Simulation summary

Compound & Space group & Case & Theory & Remark & Result \\
\hline
Ru & Fm-3m & in tension along [221], other stresses relaxed & DFT (r2SCAN) & past the first instability in r2SCAN & minimum phonon frequency over q-points commensurate with a small supercell at a tensile strain of 5% (excluding acoustic modes at Γ, imaginary given as negative) -1.43 THz; minimum phonon frequency over q-points commensurate with a small supercell at a tensile strain of 7.5% (excluding acoustic modes at Γ, imaginary given as negative) -3.04 THz; minimum phonon frequency over q-points commensurate with a small supercell at a tensile strain of 12.5% (excluding acoustic modes at Γ, imaginary given as negative) -4.47 THz \\
loss of one F atom from adsorbed MoF$_5$ to the Mo(110) surface, leaving MoF$_4$* and F*, at a hydrogen precoverage of 10.7 atoms per nm² & - & slab area 1.12 × 10⁻¹⁴ cm² per cell & harmonic transition-state theory on rev-vdW-DF2 & this method missed its lab check on clean surfaces' barriers; an adsorbed state may be short-lived; may be too fast, as any rise to the separated fragments isn't counted & log₁₀ of the forward rate constant k$_f$ (s⁻¹) at 200 °C 10.7; log₁₀ of the forward rate constant k$_f$ (s⁻¹) at 300 °C 11.0; log₁₀ of the forward rate constant k$_f$ (s⁻¹) at 400 °C 11.3 \\
interstitial Na atom in the vicinity of the a-HfO$_2$/a-In$_3$GaZn$_2$O$_8$ interface & - & 0.5 Å into the amorphous In3GaZn2O8 from interface 2, bonded to 5 O + 1 Zn at charge +1, Fermi level at the VBM of amorphous In3GaZn2O8, against bcc Na & HISS & one site in one model; includes a wider rearrangement of the stack; a hybrid's energy for a metal is a doubtful reference; not checked against measurements & E$_{form}$(q = +1) -3.78 eV \\
amorphous In-Zn oxide (In:Zn = 1:2) & - & In atom (neighbours O at 2.08, 2.09, 2.22 and 2.27 Å; nearest metal Zn at 2.97 Å; 1.92 Å from the defect) with the most spin in its sphere at an O vacancy with one H 3.9 Å away (charge 0; as H on metal; the missing O was bonded to 1 In and 3 Zn; the metals nearest to the vacant site are In at 1.9 Å, Zn at 1.9 Å, In at 2.4 Å, In at 2.6 Å and Zn at 3.2 Å) & HSE06 on r2SCAN geometries & a learned potential made the glass; it may ionize in a larger cell; this form is never the stable one in HSE06 & s-orbital spin population in the atom's PAW sphere 0.071 electrons; spin-up minus spin-down p occupancy of the atom's PAW sphere 0.044 electrons; d-orbital spin population in the atom's PAW sphere 0.008 electrons \\
gaseous [CuF]2 & - & name: copper monofluoride dimer & binary-encounter-Bethe (BEB) theory on G0W0 levels//ωB97X-D3(BJ) & not checked against measurements & total electron ionization (EI) cross-section maximum 10.7 Å²; electron ionization (EI) cross-section peak energy 130 eV \\
elementary step Mo(CO)4* → Mo(CO)3* + CO* over Mo/Si-terminated MoSi2(110) (tetragonal phase) & - & - & harmonic transition-state theory on RPBE//rev-vdW-DF2 & - & base-10 logarithm of the per-site reverse rate constant in s⁻¹ at 300 °C and unit coverages 6.9 \\
amorphous oxide of In and Zn in the atomic ratio 2:1 & - & O atom (neighbours In at 2.10 Å (which has 5 O), In at 2.13 Å (5 O), In at 2.20 Å (5 O); 2.62 Å from the defect) at an O vacancy holding one H (charge +1; as H on metal; the missing O was bonded to 4 In; nearest metals In at 2.1 Å, In at 2.2 Å, In at 2.4 Å, In at 2.8 Å and Zn at 3.7 Å) & DFT (r2SCAN) & not checked against measurements; a learned potential made the glass; the structure isn't a minimum in HSE06; without the cell's charged background, about 0.2 eV higher per unit of positive charge; with the core hole its sign may differ & initial-state O 1s core-level shift (CLS) from the mean O binding energy in the defect-free film 0.38 eV; O 1s binding energy shift in the initial-state approximation, relative to the same atom without the defect 0.38 eV \\
gas-phase silylation WH2Cp2 + SiHCl3 → WH(SiCl3)Cp2 + H2 & - & - & ωB97M-V//ωB97X-D3(BJ) & not checked against measurements & ΔH‡ (298 K, singlet path, vs. separated reactants) 155.4 kJ/mol \\